| Formula | Space group | Case | Functional | Remark | Result |
|---|---|---|---|---|---|
| ClSbSe | R-3m | two-dimensional crystal, 2 layers | r²SCAN+D4 | - | reciprocal of the direction-averaged inverse hole effective mass 1.022 m_0 |
| GaInSrZn2 (100) | I4mm | 6.6 Å film | PBEsol | - | surface energy σ 0.93 J/m2 |
| AlGa4PSb4 | R3m | - | LDA | - | mean density of states in a window of roughly ±0.2 eV centred on EF 0.040 states/eV per atom |
| 2H-YCuO2 | P63/mmc | (11-20) surface, 7.0 Å film | HISS | doubtful: it includes the strain energy of another functional's geometry | surface energy σ 1.08 J/m2 |
| TiW8 (110) | I4/mmm | 13.4 Å film | SevenNet-0 (machine-learned potential) | - | surface energy σ 2.95 J/m2 |
| Mg3Si2 | P4/mbm | substitutional aluminum on the silicon site, 1 in 16 | PET-MAD-S 1.6 (machine-learned potential) | - | substitutional energy 0.61 eV |
| InOY3 | P6_3/mmc | substitutional lanthanum on the yttrium site, 8.33% La | r2SCAN | - | a 6.833 angstrom; cell parameter along the c axis 5.601 angstrom; mean distance between the dopant and its 2 nearest neighbours 2.612 angstrom; atomic volume change ΔΩ/Ω0 1.660 % |
| Sc3HfSn2C2 | P3m1 | (11-20) surface, 5.0 Å film | r2SCAN | - | calculated band-gap energy 0.00 eV |
| B2BaIr2 | I4/mmm | substitutional oxygen on the boron site, 1 in 10 | r2SCAN | - | mean density of states in a window of roughly ±0.4 eV centred on EF 0.266 states/eV per atom |
| wolframite-type InVO4 | P2/c | As substituting for O (2-fold site), 1 in 16 | PBEsol+DMFT | - | long-time d-shell moment in the paramagnet (maximum over sites) 1.007 μ_B; largest instantaneous d-shell magnetic moment 1.638 μ_B |
| Al2InN6Sc3 | Pmmm | neutral scandium-on-indium antisite defect, 48-atom cell | PBEsol | - | mean radial displacement of the defect's first coordination shell (positive outward) -0.058 angstrom; greatest distance moved by any host atom 0.060 angstrom |
| Ag2GeS2Te | Imm2 | - | HISS | - | conduction-band effective mass 0.17 m_0 |